Within DFT-PBEsol, monoclinic CoMnV$_{2}$O$_{7}$ [C2] (-1.5% uniaxial strain along [010]) (remark: doubtful) is found to have a density of states within about 0.4 eV of the Fermi level of 0.490 states/eV per atom and a spin polarisation near the Fermi level of -45.92 %.

Within DFT-PBE, trigonal Ga$_{2}$ScB$_{3}$As$_{6}$ [P3m1] (remark: doubtful) is found to have a density of states within about 0.4 eV of the Fermi level of 0.221 states/eV per atom.

rhombohedral Co$_{3}$Zn$_{2}$ [R$\bar{3}$m] (spins ferromagnetic) was studied in DFT-PBEsol, where its density of states within about 0.4 eV of the Fermi level equals 0.949 states/eV per atom, its spin polarisation near the Fermi level equals -54.85 % and its largest spin moment on one atom equals 1.541 μB.

Within DFT-PBEsol, CrVO4-type PVO$_{4}$ (no spin) (remark: doubtful) is found to have a density of states within about 0.4 eV of the Fermi level of 0.624 states/eV per atom.

Within rev-vdW-DF2, WTe3O12 [Pmm2] (remark: doubtful) is found to have a density of states within about 0.4 eV of the Fermi level of 0.220 states/eV per atom.

Within DFT-PBE, tetragonal Li$_{2}$Fe$_{2}$PAs [P4mm] (spins alternating (001) planes) is found to have a density of states within about 0.4 eV of the Fermi level of 0.557 states/eV per atom, a largest spin moment on one atom of 0.000 μB and an energy relative to the ferromagnetic start of 2.37 meV per Fe atom.

Within DFT-PBEsol, monoclinic HgZnTe$_{2}$ [Pm] (remark: doubtful) is found to have a density of states within about 0.4 eV of the Fermi level of 0.207 states/eV per atom.

Within DFT (LDA), trigonal SnSi$_{3}$C$_{2}$Ge$_{2}$ [P3m1] (-2% biaxial strain in the (0001) plane) is found to have a density of states within about 0.4 eV of the Fermi level of 0.162 states/eV per atom, an energy relative to the unstrained cell of 10.35 meV/atom and a mean in-plane stress, positive in tension of -5.006 GPa.

monoclinic Pt$_{4}$Ge$_{3}$Si$_{3}$ [Pm] was studied in DFT (LDA), where its density of states within about 0.4 eV of the Fermi level equals 0.248 states/eV per atom.

Within DFT (LDA), monoclinic Al$_{2}$B$_{4}$N$_{3}$P$_{3}$ [Cm] is found to have a density of states within about 0.4 eV of the Fermi level of 0.089 states/eV per atom.

trigonal Al$_{8}$NAs$_{4}$Sb$_{3}$ [P3m1] was studied in DFT (LDA), where its density of states within about 0.4 eV of the Fermi level equals 0.085 states/eV per atom.

Within DFT-PBEsol, Cd2Os2O7 [Fd-3m] is found to have a density of states within about 0.4 eV of the Fermi level of 0.557 states/eV per atom.

Within DFT-PBEsol, trigonal GeTaCSn [P3m1] is found to have a density of states within about 0.4 eV of the Fermi level of 0.477 states/eV per atom.

Within PBE+D3(BJ), rhombohedral Lu$_{2}$Zn$_{17}$ [R$\bar{3}$m] is found to have a density of states within about 0.4 eV of the Fermi level of 0.223 states/eV per atom.

Within rVV10, WVS3Se [P3m1, trigonal] is found to have a density of states within about 0.4 eV of the Fermi level of 0.248 states/eV per atom, a spin polarisation near the Fermi level of -31.71 % and a largest spin moment on one atom of 0.749 μB.

cubic Co$_{3}$ZnN [Pm$\bar{3}$m] (spins ferromagnetic) was studied in revPBE, where its density of states within about 0.4 eV of the Fermi level equals 0.900 states/eV per atom, its spin polarisation near the Fermi level equals -36.41 % and its largest spin moment on one atom equals 0.997 μB.